Relaxed structures from a DFT study of these cases:
- a regular As-As bond with added F near the interface of Al2O3 on As-terminated GaAs(001)
- a regular As-As bond near the interface of Al2O3 on As-terminated GaAs(001)

They can include metastable forms and reference structures, such as a clean host or a free molecule. Learned potentials proposed many of the starting structures, and made any amorphous part.

A periodic cell (Al56As56FGa48H4O78, net moment 1 μB), relaxed in HSE06:
243
Lattice="11.3358 0 0 0 11.3358 0 -0.0883 -0.3394 31.3893" pbc="T T T"
As 9.624 3.49 0.035
As 3.63 3.523 0.264
As 1.103 6.51 0.253
As 7.565 7.351 0.305
As 0.869 0.415 0.386
H 0.043 5.459 0.533
As 10.338 10.049 0.551
As 4.872 10.175 0.752
As 6.572 0.597 0.921
Ga 8.595 5.311 1.38
Ga 11.179 2.544 1.601
Ga 5.396 2.698 1.738
Ga 2.719 5.286 1.674
Ga 0.048 8.085 1.781
Ga 5.915 8.194 1.872
Ga 2.768 11.039 1.879
Ga 8.591 10.956 2.076
As 7.095 3.992 2.98
As 4.255 6.751 3.029
As 1.336 3.864 3.137
As 9.861 6.697 3.104
As 1.458 9.492 3.228
As 4.146 1.183 3.269
As 9.961 1.182 3.277
As 7.162 9.554 3.445
Ga 5.673 5.34 4.474
Ga 11.295 5.311 4.538
Ga 8.433 2.591 4.552
Ga 2.892 8.085 4.595
Ga 0.026 10.985 4.606
Ga 5.625 11.057 4.644
Ga 2.735 2.56 4.666
Ga 8.574 8.057 4.701
As 7.08 1.133 6.004
As 9.882 3.937 6.006
As 4.257 3.963 5.976
As 1.426 6.693 5.978
As 7.055 6.69 6.024
As 4.241 9.571 6.014
As 9.969 9.561 6.034
As 1.402 1.062 6.056
Ga 5.654 2.538 7.407
Ga 11.297 2.492 7.416
Ga 2.845 5.331 7.432
Ga 0.056 8.139 7.413
Ga 5.675 8.165 7.418
Ga 8.511 11.006 7.398
Ga 8.486 5.314 7.452
Ga 2.838 10.984 7.452
As 4.272 1.093 8.827
As 9.911 1.073 8.849
As 1.417 3.891 8.824
As 9.941 6.744 8.817
As 4.258 6.761 8.847
As 7.102 9.583 8.822
As 7.077 3.902 8.861
As 1.434 9.547 8.856
Ga 0.004 5.314 10.234
Ga 8.53 8.157 10.229
Ga -0.001 10.963 10.241
Ga 5.704 11.024 10.239
Ga 2.84 2.485 10.25
Ga 8.497 2.486 10.27
Ga 5.687 5.354 10.253
Ga 2.85 8.156 10.288
As 1.427 1.034 11.637
As 4.271 3.938 11.645
As 4.282 9.615 11.645
As 7.131 1.057 11.706
As 9.889 3.946 11.666
As 1.426 6.697 11.672
As 7.139 6.742 11.673
As 9.908 9.56 11.676
Ga 11.293 2.453 12.97
Ga 5.72 2.551 13.039
Ga -0.029 8.095 13.048
Ga 5.745 8.226 13.014
Ga 2.862 5.309 13.111
Ga 2.871 11.003 13.097
Ga 8.513 5.341 13.181
Ga 8.529 10.956 13.162
As 4.305 1.176 14.429
As 1.437 3.745 14.385
As 4.364 6.816 14.419
As 1.429 9.473 14.409
As 10.019 1.043 14.487
As 7.086 3.903 14.598
As 9.936 6.77 14.624
As 7.083 9.531 14.584
Ga 0.071 5.16 15.777
Ga 2.911 8.171 15.845
Ga 8.469 2.285 15.931
Ga 0.175 10.936 15.882
Ga 5.688 11.114 15.857
Ga 2.865 2.47 15.961
Ga 5.556 5.322 15.952
Ga 8.58 8.26 16.14
As 2.059 6.085 16.955
As 9.856 3.883 17.146
As 3.739 10.18 17.116
As 9.61 10.194 17.159
As 1.931 0.57 17.326
As 3.809 4.346 17.348
As 7.027 1.031 17.499
As 7.023 6.74 17.505
H 5.945 2.14 17.592
F 1.248 3.448 18.414
H 1.602 6.371 18.355
Al 8.593 5.272 18.673
Al 10.002 9.816 19.451
Al 4.187 10.212 19.502
O 9.693 6.079 19.748
Al 6.32 7.366 19.755
O 10.835 8.293 19.968
O 4.985 8.67 20.015
O 5.3 0.228 20.084
O 2.709 1.819 20.14
Al 1.43 3.205 20.067
O 8.172 4.271 20.136
O 8.354 10.099 20.119
O 2.519 10.22 20.182
O 2.153 7.367 20.309
Al 7.227 0.082 20.359
O 5.439 3.189 20.41
Al 1.136 8.978 20.441
Al 1.443 0.495 20.517
O 0.186 1.87 20.459
O 5.064 6.206 20.466
O 0.033 10.583 20.477
O 8.21 1.56 20.568
Al 4.401 1.729 20.564
O 0.295 4.563 20.651
O 2.794 4.553 20.682
Al 3.868 7.495 20.733
Al 7.205 3.026 20.817
O 7.688 7.711 20.807
Al 9.864 4.729 20.986
Al 1.528 5.758 20.958
Al 9.548 7.394 20.959
Al 4.514 4.624 21.114
Al 9.967 1.623 21.286
Al 7.823 9.197 21.89
O 9.652 3.222 22.067
O 7.172 10.886 22.145
O 9.7 6.032 22.221
O 9.554 8.87 22.158
O 1.018 8.994 22.214
O 1.737 0.664 22.33
O 4.36 1.68 22.333
Al 10.891 10.08 22.407
O 10.107 0.365 22.495
O 3.735 7.709 22.464
O 6.965 2.91 22.59
O 1.31 6.327 22.614
O 4.773 4.501 22.843
O 4.109 10.241 22.937
Al 3.37 0.388 23.052
Al 2.055 7.881 23.081
O 6.637 8.506 23.172
Al 4.9 8.811 23.285
Al 5.379 2.642 23.422
Al 8.526 3.05 23.421
O 1.53 3.547 23.372
Al 1.365 1.881 23.645
Al 7.466 0.218 23.773
Al 1.307 5.129 23.925
Al 9.505 5.944 23.957
O 8.6 1.534 24.225
O 11.125 10.266 24.213
O 5.965 0.927 24.369
O 8.462 4.498 24.373
Al 10.01 0.388 24.524
O 2.74 1.1 24.535
O 8.702 7.406 24.474
O -0.067 1.714 24.62
Al 4.565 5.077 24.6
O 8.607 10.411 24.576
O 2.808 5.795 24.658
O 2.049 8.529 24.708
O 11.05 5.49 24.767
Al 6.72 7.674 24.835
O 4.957 3.342 24.952
O 6.251 5.94 25.02
O 4.917 8.271 24.962
Al 9.099 8.897 25.358
Al 0.749 9.531 25.435
Al 7.456 4.884 25.834
Al 3.472 9.009 25.834
Al 5.572 0.372 26.007
O 4.212 10.6 25.999
Al 2.819 0.543 26.218
O 7.554 8.529 26.285
O 10.703 8.747 26.328
Al -0.055 1.976 26.378
O 1.861 10.364 26.444
O 10.261 0.515 26.539
O 4.143 5.023 26.511
Al 2.765 6.061 26.457
Al 10.799 5.148 26.567
O 8.928 5.607 26.614
Al 4.722 3.379 26.728
O 4.435 1.526 26.849
O 1.666 1.87 26.834
O 6.949 0.069 26.938
O 10.606 3.464 26.988
O 6.537 3.83 26.976
O 1.16 5.604 26.987
O 3.18 7.714 27.02
Al 7.694 8.412 28.006
Al 11.094 8.689 28.137
Al 10.306 0.319 28.298
O 3.757 3.159 28.432
Al 8.793 5.657 28.382
O 7.398 6.751 28.507
Al 6.917 0.147 28.65
Al 1.684 2.359 28.571
O 10.531 5.539 28.592
O 9.383 8.609 28.647
Al 6.793 3.579 28.745
O 1.028 7.628 28.706
O 0.167 10.343 28.699
Al 4.427 1.413 28.753
O 11.182 1.767 28.769
Al 2.946 7.728 28.803
O 8.461 4.034 28.901
Al 1.043 5.742 28.901
O 5.122 -0.222 29.018
O 6.222 1.938 29.003
O 8.773 0.017 29.131
O 2.641 0.903 29.071
Al 10.527 3.527 29.052
O 2.906 5.908 29.078
O 1.039 3.903 29.151
O 7.079 9.541 29.235
O 4.821 7.799 29.34
O 5.657 4.874 29.422
O 2.931 9.444 29.416
Al 3.9 4.495 29.629
Al 1.735 10.758 29.557
Al 6.095 6.585 29.763
Al 4.754 9.562 29.755
Al 8.769 9.734 29.975
H 6.855 0.426 30.856

A periodic cell (Al56As56FGa48H4O78, charge -1), relaxed in HSE06:
243
Lattice="11.3358 0 0 0 11.3358 0 -0.0883 -0.3394 31.3893" pbc="T T T"
As 9.623 3.496 0.039
As 3.632 3.538 0.26
As 1.105 6.518 0.254
As 7.557 7.348 0.312
As 0.864 0.414 0.386
H 0.045 5.463 0.521
As 10.33 10.049 0.555
As 4.86 10.17 0.753
As 6.559 0.593 0.925
Ga 8.588 5.308 1.39
Ga 11.168 2.544 1.611
Ga 5.383 2.696 1.744
Ga 2.712 5.288 1.681
Ga 0.039 8.082 1.788
Ga 5.904 8.191 1.879
Ga 2.756 11.036 1.886
Ga 8.579 10.953 2.08
As 7.082 3.989 2.987
As 4.243 6.751 3.038
As 1.326 3.865 3.144
As 9.85 6.695 3.112
As 1.445 9.491 3.236
As 4.132 1.182 3.274
As 9.947 1.18 3.282
As 7.15 9.551 3.451
Ga 5.66 5.338 4.486
Ga 8.418 2.588 4.565
Ga 11.281 5.308 4.552
Ga 2.877 8.084 4.608
Ga 0.011 10.984 4.618
Ga 2.72 2.557 4.678
Ga 8.56 8.055 4.713
Ga 5.61 11.053 4.656
As 7.063 1.132 6.014
As 9.863 3.936 6.018
As 4.24 3.963 5.985
As 1.409 6.692 5.989
As 7.038 6.689 6.034
As 4.224 9.57 6.026
As 9.951 9.56 6.043
As 1.383 1.062 6.066
Ga 5.636 2.538 7.424
Ga 11.276 2.488 7.436
Ga 2.826 5.328 7.45
Ga 0.035 8.137 7.431
Ga 5.655 8.163 7.437
Ga 8.493 11.004 7.416
Ga 8.465 5.314 7.472
Ga 2.817 10.983 7.471
As 4.248 1.097 8.838
As 1.392 3.892 8.835
As 9.918 6.746 8.832
As 7.082 9.583 8.834
As 9.891 1.069 8.866
As 7.053 3.903 8.879
As 4.235 6.76 8.862
As 1.411 9.547 8.871
Ga 2.813 2.487 10.271
Ga 8.478 2.488 10.294
Ga -0.021 5.313 10.256
Ga 5.659 5.352 10.284
Ga 2.824 8.153 10.311
Ga 8.506 8.159 10.255
Ga -0.026 10.955 10.274
Ga 5.683 11.03 10.254
As 1.403 1.035 11.655
As 7.104 1.061 11.719
As 4.229 3.939 11.667
As 9.871 3.945 11.684
As 1.396 6.698 11.691
As 7.118 6.74 11.691
As 4.259 9.62 11.651
As 9.882 9.555 11.708
Ga 11.273 2.452 13.008
Ga 5.721 8.235 13.025
Ga 5.692 2.558 13.058
Ga 11.269 8.073 13.094
Ga 2.849 11.002 13.118
Ga 2.814 5.305 13.153
Ga 8.49 5.338 13.214
Ga 8.509 10.975 13.195
As 4.284 1.174 14.446
As 1.378 3.762 14.441
As 4.33 6.832 14.418
As 1.396 9.48 14.42
As 9.959 1.089 14.525
As 7.053 3.894 14.6
As 7.065 9.531 14.594
As 9.933 6.723 14.671
Ga 11.25 5.021 15.942
Ga 5.549 5.344 15.93
Ga 2.854 8.147 15.861
Ga 0.139 10.97 15.875
Ga 5.67 11.109 15.879
Ga 8.49 2.433 16.032
Ga 2.849 2.484 15.979
Ga 8.566 8.232 16.135
As 2.005 6.055 16.951
As 3.706 10.168 17.111
As 9.587 10.18 17.141
As 1.901 0.575 17.335
As 3.823 4.367 17.333
As 7.024 1.019 17.512
As 10.027 3.589 17.467
As 7.042 6.708 17.49
H 5.914 2.093 17.671
H 1.659 6.394 18.371
F 1.443 3.494 18.454
Al 8.649 5.195 18.595
Al 10.022 9.814 19.42
Al 4.198 10.204 19.482
O 9.695 6.078 19.702
Al 6.343 7.349 19.723
O 10.856 8.292 19.951
O 5.002 8.664 19.998
O 5.3 0.215 20.079
Al 1.462 3.208 20.097
O 8.383 10.104 20.108
O 2.734 1.81 20.16
O 8.149 4.312 20.154
O 2.535 10.214 20.182
Al 7.246 0.094 20.283
O 2.173 7.372 20.309
O 5.451 3.181 20.413
Al 1.153 8.977 20.426
Al 1.466 0.492 20.502
O 0.224 1.873 20.475
O 5.086 6.201 20.461
O 0.047 10.583 20.465
O 8.229 1.568 20.554
Al 4.423 1.718 20.562
O 0.314 4.569 20.654
O 2.816 4.56 20.719
Al 3.892 7.489 20.718
Al 7.221 3.032 20.804
O 7.699 7.719 20.783
Al 9.867 4.728 20.933
Al 1.543 5.765 20.948
Al 9.552 7.385 20.915
Al 4.54 4.622 21.11
Al 9.983 1.63 21.258
Al 7.842 9.213 21.845
O 9.67 3.225 22.046
O 9.567 8.866 22.137
O 7.18 10.895 22.107
O 9.715 6.031 22.186
O 1.032 8.998 22.201
O 1.753 0.649 22.329
O 4.38 1.673 22.335
Al 10.9 10.076 22.376
O 10.123 0.368 22.479
O 3.759 7.708 22.452
O 6.98 2.904 22.583
O 1.33 6.335 22.609
O 4.8 4.497 22.843
Al 3.385 0.386 23.049
O 4.111 10.231 22.975
Al 2.077 7.891 23.059
O 6.663 8.511 23.156
Al 4.927 8.805 23.269
Al 5.396 2.646 23.411
Al 8.545 3.052 23.394
O 1.546 3.541 23.374
Al 1.379 1.872 23.628
Al 7.474 0.222 23.733
Al 1.327 5.129 23.905
Al 9.527 5.943 23.918
O 8.612 1.537 24.204
O 11.122 10.249 24.195
O 5.98 0.919 24.364
O 8.487 4.498 24.357
Al 10.017 0.385 24.477
O 2.753 1.103 24.532
O 8.726 7.4 24.46
O -0.053 1.702 24.603
Al 4.587 5.074 24.591
O 8.612 10.417 24.554
O 11.066 5.487 24.748
O 2.828 5.784 24.652
O 2.068 8.526 24.695
Al 6.751 7.672 24.813
O 4.979 3.34 24.949
O 4.944 8.263 24.95
O 6.275 5.939 25.011
Al 9.124 8.904 25.325
Al 0.763 9.53 25.413
Al 7.481 4.88 25.816
Al 3.497 8.998 25.81
Al 5.586 0.363 25.997
O 4.222 10.592 26.008
Al 2.828 0.538 26.21
O 7.582 8.529 26.267
O 10.72 8.747 26.314
Al -0.047 1.971 26.354
Al 2.78 6.056 26.445
O 1.86 10.369 26.431
O 10.269 0.521 26.539
O 4.162 5.023 26.509
Al 10.813 5.142 26.541
O 8.949 5.601 26.607
Al 4.742 3.378 26.721
O 4.448 1.522 26.842
O 1.669 1.862 26.836
O 6.956 0.061 26.941
O 10.626 3.46 26.977
O 6.561 3.832 26.968
O 1.17 5.603 26.976
O 3.194 7.711 27.006
Al 7.716 8.419 27.988
Al 11.111 8.697 28.118
Al 10.315 0.326 28.294
O 3.791 3.163 28.426
Al 8.809 5.659 28.372
O 7.419 6.759 28.502
Al 6.928 0.147 28.649
Al 1.67 2.349 28.571
O 10.544 5.534 28.596
O 9.402 8.616 28.637
Al 4.439 1.416 28.743
Al 6.809 3.581 28.736
O 1.04 7.63 28.692
O 0.178 10.349 28.697
O 11.184 1.773 28.789
Al 2.955 7.73 28.788
O 8.477 4.036 28.896
Al 1.054 5.742 28.886
O 5.132 -0.217 29.024
O 6.239 1.939 28.999
O 8.784 0.021 29.13
O 2.65 0.909 29.074
Al 10.534 3.537 29.052
O 1.052 3.904 29.146
O 2.917 5.91 29.069
O 7.096 9.54 29.225
O 4.831 7.803 29.331
O 5.675 4.881 29.413
O 2.937 9.446 29.407
Al 3.917 4.5 29.619
Al 1.743 10.762 29.558
Al 6.111 6.593 29.753
Al 4.757 9.564 29.753
Al 8.785 9.736 29.964
H 6.843 0.421 30.859

A periodic cell (Al56As56FGa48H4O78, charge -1), relaxed in HSE06:
243
Lattice="11.3358 0 0 0 11.3358 0 -0.0883 -0.3394 31.3893" pbc="T T T"
As 9.634 3.498 0.043
As 3.629 3.534 0.278
As 1.112 6.523 0.258
As 7.558 7.345 0.307
As 0.869 0.414 0.389
H 0.054 5.471 0.548
As 10.336 10.051 0.553
As 4.876 10.177 0.757
As 6.575 0.604 0.918
Ga 8.601 5.318 1.387
Ga 11.191 2.556 1.606
Ga 5.403 2.708 1.74
Ga 2.729 5.302 1.683
Ga 0.057 8.094 1.789
Ga 5.926 8.203 1.881
Ga 2.775 11.047 1.882
Ga 8.597 10.97 2.076
As 7.106 3.999 2.986
As 4.267 6.765 3.039
As 1.349 3.879 3.146
As 9.871 6.707 3.111
As 1.469 9.502 3.234
As 4.157 1.193 3.272
As 9.973 1.193 3.279
As 7.175 9.566 3.45
Ga 11.31 5.327 4.55
Ga 5.691 5.356 4.48
Ga 8.452 2.605 4.561
Ga 2.909 8.102 4.606
Ga 0.043 11.001 4.611
Ga 2.753 2.576 4.672
Ga 8.591 8.074 4.708
Ga 5.641 11.072 4.652
As 7.099 1.15 6.01
As 4.278 3.98 5.979
As 9.901 3.952 6.017
As 1.445 6.71 5.986
As 7.074 6.707 6.029
As 4.26 9.588 6.024
As 9.988 9.578 6.037
As 1.421 1.077 6.059
Ga -0.012 2.508 7.429
Ga 5.68 2.562 7.416
Ga 2.873 5.351 7.441
Ga 0.079 8.162 7.422
Ga 5.699 8.185 7.431
Ga 8.535 11.026 7.406
Ga 8.507 5.337 7.464
Ga 2.859 11.007 7.465
As 4.296 1.121 8.829
As 1.45 3.908 8.827
As 9.967 6.769 8.821
As 7.13 9.604 8.827
As 9.937 1.09 8.857
As 7.1 3.925 8.873
As 4.285 6.779 8.856
As 1.456 9.571 8.865
Ga 0.038 5.336 10.232
Ga 8.563 8.186 10.244
Ga 5.735 11.058 10.241
Ga 2.88 2.516 10.271
Ga 8.531 2.512 10.281
Ga 5.716 5.38 10.278
Ga 2.877 8.179 10.297
Ga 0.023 10.984 10.265
As 1.457 1.068 11.642
As 4.314 9.647 11.633
As 7.162 1.087 11.708
As 4.307 3.963 11.676
As 9.93 3.976 11.663
As 1.455 6.713 11.671
As 7.182 6.769 11.682
As 9.937 9.581 11.702
Ga 0.001 2.498 12.988
Ga 5.788 8.273 13.005
Ga 5.782 2.587 13.074
Ga 2.889 5.345 13.139
Ga 0.002 8.094 13.068
Ga 2.902 11.03 13.094
Ga 8.568 5.369 13.196
Ga 8.553 10.996 13.184
As 4.339 1.2 14.417
As 1.454 3.794 14.427
As 4.407 6.87 14.396
As 1.471 9.485 14.386
As 10.049 1.096 14.491
As 7.177 3.928 14.619
As 7.112 9.565 14.592
As 9.986 6.776 14.665
Ga 2.971 8.228 15.85
Ga 0.21 10.96 15.836
Ga 0.085 5.169 15.89
Ga 5.636 5.388 15.907
Ga 5.708 11.15 15.87
Ga 8.562 2.343 16.01
Ga 2.927 2.505 15.961
Ga 8.609 8.282 16.153
As 2.153 6.12 16.944
As 3.766 10.223 17.148
As 9.649 10.228 17.13
As 1.931 0.601 17.273
As 3.932 4.389 17.308
As 10.044 3.789 17.41
As 7.043 1.092 17.485
H 5.972 2.214 17.535
As 7.046 6.793 17.499
H 1.793 6.45 18.362
F 1.756 3.504 18.614
Al 8.563 5.269 18.648
Al 0.27 3.256 19.272
Al 10.003 9.853 19.431
Al 4.123 10.105 19.579
O 9.579 6.119 19.771
Al 6.315 7.406 19.783
O 2.915 1.384 20.001
O 10.766 8.315 19.958
O 4.819 8.479 19.988
O 5.394 0.065 20.123
O 8.13 4.252 20.131
O 2.433 10.129 20.135
O 8.388 10.128 20.113
O -0.03 1.796 20.211
O 2.003 7.369 20.281
Al 7.218 0.027 20.401
Al 1.47 0.488 20.417
O 5.448 3.115 20.424
Al 1.099 8.94 20.429
O 0.17 4.574 20.508
O 0.004 10.594 20.488
O 8.167 1.527 20.564
Al 4.473 1.591 20.558
O 5.375 6.127 20.55
Al 3.775 7.069 20.693
Al 7.195 2.988 20.826
O 3.112 5.25 20.805
O 7.68 7.794 20.82
Al 1.453 5.724 20.919
Al 9.736 4.77 21.002
Al 9.509 7.445 20.961
Al 4.69 4.618 21.165
Al 9.882 1.578 21.257
O 9.623 3.208 22.047
Al 7.817 9.187 21.968
O 9.637 6.047 22.235
O 9.546 8.878 22.21
O 0.979 8.99 22.21
O 7.197 10.87 22.193
O 1.657 0.712 22.257
O 4.378 1.615 22.339
O 3.691 7.605 22.414
Al 10.892 10.102 22.378
O 10.078 0.38 22.505
O 6.969 2.852 22.605
O 1.187 6.3 22.591
O 4.835 4.408 22.889
O 4.011 10.182 22.92
Al 3.292 0.355 22.966
Al 2.017 7.839 23.007
O 6.59 8.491 23.184
Al 4.824 8.737 23.207
Al 5.371 2.584 23.443
Al 8.523 3.028 23.428
O 1.508 3.555 23.351
Al 1.333 1.89 23.593
Al 7.471 0.212 23.81
Al 1.272 5.126 23.904
Al 9.473 5.937 23.967
O 11.142 10.3 24.192
O 8.599 1.53 24.267
O 5.967 0.906 24.395
O 8.442 4.481 24.378
Al 10.016 0.385 24.514
O 2.687 1.054 24.483
O 8.655 7.385 24.492
O 11.254 1.735 24.606
Al 4.546 5.022 24.602
O 2.79 5.748 24.638
O 8.61 10.401 24.603
O 2.011 8.46 24.668
O 11.017 5.472 24.775
Al 6.651 7.66 24.835
O 4.855 8.23 24.917
O 4.917 3.284 24.978
O 6.219 5.916 25.038
Al 9.056 8.874 25.364
Al 0.732 9.489 25.38
Al 7.434 4.867 25.836
Al 3.43 8.982 25.786
Al 5.551 0.336 26.014
O 4.193 10.568 25.982
Al 2.796 0.502 26.166
O 7.505 8.513 26.293
O 10.68 8.732 26.301
Al -0.053 1.972 26.354
Al 2.744 6.046 26.423
O 1.851 10.308 26.402
O 10.267 0.52 26.543
O 4.109 4.993 26.519
Al 10.782 5.129 26.562
O 8.912 5.578 26.626
Al 4.695 3.349 26.737
O 1.659 1.828 26.834
O 6.928 0.039 26.949
O 4.409 1.488 26.856
O 10.612 3.446 27.005
O 6.516 3.812 26.982
O 1.143 5.593 26.982
O 3.162 7.694 27.001
Al 7.68 8.399 28.009
Al 11.089 8.686 28.104
Al 10.308 0.321 28.295
O 3.742 3.134 28.44
Al 8.781 5.632 28.391
O 7.396 6.738 28.523
Al 1.679 2.337 28.568
O 10.521 5.514 28.606
O 9.38 8.605 28.63
Al 6.908 0.128 28.657
Al 4.41 1.381 28.746
Al 6.774 3.56 28.744
O 1.012 7.618 28.69
O 0.164 10.334 28.69
O 11.186 1.755 28.803
Al 2.933 7.715 28.781
O 8.439 4.015 28.916
Al 1.035 5.732 28.885
O 5.112 -0.245 29.027
O 6.205 1.918 29.007
O 8.774 0.013 29.129
O 2.632 0.887 29.094
Al 10.539 3.516 29.055
O 1.049 3.892 29.148
O 2.893 5.901 29.085
O 7.085 9.533 29.246
O 4.815 7.787 29.335
O 5.64 4.861 29.423
O 2.916 9.424 29.419
Al 3.882 4.484 29.623
Al 1.723 10.743 29.562
Al 6.084 6.57 29.766
Al 4.733 9.543 29.761
Al 8.781 9.729 29.961
H 6.862 0.427 30.853

A periodic cell (Al56As56FGa48H4O78, net moment 1 μB), relaxed in HSE06:
243
Lattice="11.3358 0 0 0 11.3358 0 -0.0883 -0.3394 31.3893" pbc="T T T"
As 9.63 3.499 0.046
As 3.628 3.528 0.282
As 1.113 6.524 0.259
As 7.562 7.356 0.3
As 0.871 0.419 0.387
H 0.059 5.474 0.564
As 10.339 10.055 0.551
As 4.881 10.185 0.754
As 6.583 0.61 0.913
Ga 8.611 5.331 1.383
Ga 11.201 2.564 1.601
Ga 5.415 2.715 1.734
Ga 2.739 5.31 1.679
Ga 0.067 8.105 1.785
Ga 5.935 8.216 1.879
Ga 2.784 11.059 1.877
Ga 8.607 10.981 2.073
As 7.118 4.011 2.982
As 4.279 6.774 3.034
As 1.359 3.889 3.143
As 9.883 6.718 3.109
As 1.481 9.513 3.231
As 4.169 1.203 3.269
As 9.986 1.203 3.276
As 7.187 9.578 3.448
Ga -0.011 5.34 4.542
Ga 5.706 5.369 4.474
Ga 8.469 2.62 4.552
Ga 2.925 8.116 4.597
Ga 0.059 11.015 4.605
Ga 5.656 11.086 4.645
Ga 2.77 2.591 4.665
Ga 8.607 8.089 4.702
As 7.118 1.164 6.003
As 4.296 3.994 5.977
As 9.918 3.966 6.013
As 1.463 6.724 5.981
As 7.091 6.721 6.027
As 4.279 9.601 6.019
As 10.005 9.592 6.035
As 1.439 1.093 6.055
Ga 0.011 2.528 7.419
Ga 5.705 2.579 7.405
Ga 2.894 5.369 7.431
Ga 0.101 8.177 7.411
Ga 5.721 8.203 7.421
Ga 8.556 11.045 7.396
Ga 8.53 5.354 7.454
Ga 2.882 11.025 7.451
As 4.323 1.137 8.823
As 9.962 1.108 8.85
As 1.471 3.931 8.825
As 9.992 6.785 8.817
As 7.154 9.623 8.824
As 7.127 3.942 8.868
As 4.308 6.797 8.851
As 1.482 9.589 8.855
Ga 0.063 5.359 10.229
Ga 8.591 8.206 10.229
Ga 0.05 11.001 10.246
Ga 5.764 11.079 10.232
Ga 2.909 2.538 10.251
Ga 8.565 2.536 10.268
Ga 5.745 5.401 10.263
Ga 2.904 8.203 10.281
As 1.486 1.088 11.626
As 4.343 9.666 11.63
As 7.201 1.106 11.702
As 4.333 3.983 11.663
As 9.963 3.994 11.669
As 1.481 6.749 11.67
As 7.213 6.789 11.673
As 9.971 9.6 11.693
Ga 0.04 2.507 12.977
Ga 5.831 2.626 13.043
Ga 5.822 8.291 12.991
Ga 2.921 5.376 13.112
Ga 0.021 8.12 13.071
Ga 2.927 11.056 13.067
Ga 8.597 5.396 13.185
Ga 8.598 11.014 13.169
As 4.402 1.202 14.386
As 1.477 3.835 14.414
As 4.445 6.88 14.383
As 1.512 9.515 14.4
As 10.086 1.122 14.498
As 7.203 3.96 14.611
As 7.164 9.574 14.574
As 10.02 6.793 14.673
Ga 5.8 -0.162 15.848
Ga 3.01 8.218 15.832
Ga 3.093 2.672 15.86
Ga 0.102 5.179 15.907
Ga 5.686 5.433 15.91
Ga 0.153 10.914 15.85
Ga 8.58 2.378 15.991
Ga 8.634 8.287 16.148
As 2.155 0.59 16.973
As 2.175 6.14 16.952
As 3.89 10.177 17.132
As 9.617 10.256 17.168
As 3.978 4.445 17.333
As 10.045 3.806 17.41
As 7.061 1.147 17.474
H 5.98 2.259 17.471
As 7.066 6.823 17.51
H 1.843 6.482 18.374
F 1.729 3.368 18.532
Al 8.553 5.264 18.655
Al 0.261 3.233 19.265
Al 9.972 9.84 19.465
Al 4.095 10.11 19.606
O 9.572 6.098 19.783
Al 6.293 7.41 19.792
O 2.881 1.282 19.915
O 10.737 8.299 19.958
O 4.79 8.477 19.988
O 5.374 0.063 20.126
O 8.112 4.232 20.121
O 2.382 10.101 20.094
O 8.349 10.114 20.103
O -0.034 1.763 20.202
O 1.976 7.343 20.281
Al 7.192 0.006 20.448
O 5.413 3.101 20.407
Al 1.067 8.906 20.435
Al 1.439 0.453 20.495
Al 4.423 1.581 20.535
O 0.169 4.545 20.496
O 5.35 6.122 20.537
O -0.021 10.577 20.506
O 8.145 1.505 20.568
Al 3.75 7.059 20.696
Al 7.167 2.969 20.812
O 3.094 5.226 20.795
O 7.661 7.776 20.833
Al 1.438 5.701 20.937
Al 9.724 4.747 21.007
Al 9.488 7.421 20.975
Al 4.676 4.611 21.166
Al 9.867 1.558 21.259
O 9.61 3.187 22.041
Al 7.79 9.152 22.003
O 9.624 6.024 22.241
O 9.525 8.86 22.211
O 0.959 8.97 22.214
O 7.181 10.841 22.214
O 1.665 0.707 22.279
O 4.334 1.625 22.316
O 3.664 7.593 22.415
Al 10.867 10.077 22.405
O 10.069 0.364 22.508
O 6.946 2.838 22.591
O 1.166 6.28 22.599
O 4.82 4.403 22.887
O 4.015 10.176 22.865
Al 3.303 0.347 22.998
Al 1.993 7.818 23.025
O 6.562 8.465 23.193
Al 4.798 8.723 23.213
Al 5.347 2.582 23.432
Al 8.499 3.012 23.423
O 1.497 3.544 23.352
Al 1.326 1.883 23.623
Al 7.451 0.196 23.829
Al 1.254 5.111 23.921
Al 9.453 5.921 23.978
O 11.128 10.289 24.204
O 8.579 1.515 24.264
O 5.934 0.891 24.381
O 8.417 4.465 24.373
Al 9.999 0.373 24.538
O 2.683 1.045 24.499
O 8.638 7.376 24.491
O 11.239 1.723 24.618
Al 4.528 5.013 24.61
O 2.772 5.746 24.642
O 8.595 10.383 24.609
O 1.993 8.459 24.675
O 10.998 5.457 24.781
Al 6.625 7.646 24.849
O 4.828 8.223 24.921
O 4.899 3.272 24.973
O 6.2 5.903 25.041
Al 9.037 8.856 25.379
Al 0.713 9.48 25.4
Al 7.415 4.851 25.838
Al 3.408 8.974 25.804
Al 5.53 0.331 26.012
O 4.177 10.559 25.971
Al 2.783 0.494 26.186
O 7.483 8.498 26.298
O 10.661 8.719 26.312
Al -0.073 1.96 26.373
Al 2.731 6.035 26.434
O 1.84 10.297 26.415
O 10.247 0.502 26.543
O 4.095 4.98 26.515
Al 10.765 5.121 26.573
O 8.891 5.567 26.621
Al 4.679 3.336 26.738
O 1.643 1.822 26.835
O 6.916 0.035 26.936
O 4.391 1.477 26.858
O 10.588 3.437 27.008
O 6.498 3.797 26.981
O 1.129 5.579 26.982
O 3.148 7.683 27.01
Al 7.66 8.383 28.017
Al 11.07 8.669 28.121
Al 10.29 0.3 28.3
O 3.73 3.125 28.441
Al 8.764 5.621 28.388
O 7.377 6.722 28.521
Al 6.893 0.117 28.648
Al 1.664 2.327 28.572
O 10.505 5.511 28.595
O 9.358 8.591 28.638
Al 6.761 3.549 28.746
O 1 7.605 28.696
O 0.15 10.319 28.694
Al 4.398 1.373 28.751
O 11.167 1.742 28.79
Al 2.921 7.702 28.792
O 8.428 4.002 28.913
Al 1.022 5.719 28.888
O 5.098 -0.256 29.016
O 6.192 1.906 29.004
O 8.754 -0.006 29.128
O 2.619 0.876 29.089
Al 10.518 3.503 29.053
O 1.028 3.88 29.149
O 2.881 5.886 29.08
O 7.06 9.52 29.245
O 4.801 7.772 29.344
O 5.631 4.849 29.428
O 2.908 9.413 29.423
Al 3.873 4.473 29.626
Al 1.714 10.73 29.563
Al 6.073 6.557 29.772
Al 4.731 9.532 29.76
Al 8.756 9.711 29.974
H 6.865 0.435 30.847
